We ran PBE0-D3(BJ) on gaseous ScF (remark: a ground state's spin is unsure) and found that its energy of the triplet relative to the singlet is -3.4 kJ/mol.

We ran ωB97M-V//PBE0-D3(BJ) on gaseous [VEt4]2 (remark: spin-contaminated; a ground state's spin is unsure; a species has a lower, rearranged form) and found that its energy of the triplet relative to the singlet is 0.1 kJ/mol.

We ran ωB97M-V//ωB97X-D3(BJ) on gaseous NiH(OH)Cl2 (remark: spin-contaminated; a species has a lower, rearranged form) and found that its energy of the triplet relative to the singlet is 1.8 kJ/mol.

We ran ωB97M-V//ωB97X-D3(BJ) on gaseous RuH(CH3)(tmm)(CO)2 (tmm: trimethylenemethane) (remark: a species has a lower, rearranged form) and found that its energy of the triplet relative to the singlet is 19.2 kJ/mol.

We ran ωB97M(2)//PBE0-D3(BJ) on gaseous Ni(guan)2 (guan: N,N'-diisopropyl-2-dimethylamidoguanidinato) (remark: a ground state's spin is unsure) and found that its energy of the triplet relative to the singlet is 66.2 kJ/mol.

When gaseous Ir(CH3O)Cl2 is calculated with PBE0-D3(BJ)//ωB97X-D3(BJ) (remark: a ground state's spin is unsure; strong spin-orbit coupling is left out), the energy of the triplet relative to the singlet is 6.3 kJ/mol.

We ran PW6B95-D3(BJ)//ωB97X-D3(BJ) on gaseous Ru(CH3O)Cl3 (remark: a ground state's spin is unsure) and found that its energy of the triplet relative to the singlet is 16.8 kJ/mol and its energy of the quintet relative to the singlet is 25.1 kJ/mol.

When gaseous YBr is calculated with PBE0-D3(BJ), the energy of the triplet relative to the singlet is 33.6 kJ/mol.

We ran ωB97M-V//PBE0-D3(BJ) on gaseous HfH2 (remark: spin-contaminated) and found that its energy of the triplet relative to the singlet is 29.1 kJ/mol.

We ran ωB97M-V//PBE0-D3(BJ) on gaseous Ni(dmap)2 (dmap: 1-dimethylamino-2-propoxide) (remark: a ground state's spin is unsure) and found that its energy of the triplet relative to the singlet is 15.9 kJ/mol.

We ran ωB97M(2)//PBE0-D3(BJ) on gaseous TaCl3 (remark: a ground state's spin is unsure) and found that its energy of the triplet relative to the singlet is 6.4 kJ/mol.

When gaseous WF4 is calculated with ωB97M-V//PBE0-D3(BJ), the energy of the triplet relative to the singlet is 52.8 kJ/mol.